With PET-MAD-S 1.6 (machine-learned potential), we obtain for the (11-20) surface of SrPdTe in P-6m2 (9.2 Å film) a surface energy σ of 0.77 J/m².